compound & symmetry & system & theory & remark & result \\
\hline
Al2Cd3Ge3O12 garnet & - & - & r2SCAN & - & elastic shear modulus 82 GPa; elastic modulus 209 GPa \\
BeMn15Ca7BaP16 & #8 & - & r2SCAN & - & energy relative to competing phases 35 meV per atom \\
HfSr2Si8O20(001) slab & #97 & - & r2SCAN & - & surface energy 1.5 J/m^2 \\
Ge3SiO8 & #14 & - & HSEsol & - & magnetization M 0.0 μB per atom \\
Hg2GeTe2Se2 & C2 & - & r²SCAN+rVV10 & - & magnetization M 0.0 μB per atom \\
Fe7Mn2Si3(101) slab & #11 & - & RPBE & - & energy of nitrogen adsorption with the revised Perdew–Burke–Ernzerhof (RPBE) functional -0.89 eV \\
Al3MnHf2 & #166 & - & r2SCAN & - & transport spin polarization (negative if minority spins dominate) 0.00 %; lowest plasma frequency ω_p along any direction 1.89 eV; largest plasma energy ħω_p along any direction 2.80 eV; ρ_0λ 23.6 10⁻¹⁶ Ω m²; ρ_0λ along the optimal transport axis 16.2 10⁻¹⁶ Ω m²; resistivity times electron mean free path along the axis where the product is largest 30.6 10⁻¹⁶ Ω m² \\
HgAs2O6(10-12) slab & #162 & - & r2SCAN & - & surface energy 0.6 J/m^2 \\
MgCdZn2Be4Te8 & P-4 & - & derived from a search for surface states (r²SCAN) & may differ on a face or cut of like energy & semilocal E_g(surface)/E_g(bulk) 95 % \\
Sr3BSbN2 & Pm-3m & (211) surface & r²SCAN+rVV10 & - & surface energy 1.4 J/m^2 \\
Ti2LaNaO6 & #63 & - & a fit to the RPA's screening (on r²SCAN's bands) & - & inverse screening radius 1.40 Å⁻¹ \\
BaB6C15N3 & #155 & - & r2SCAN & - & magnetization M 0.0 μB per atom \\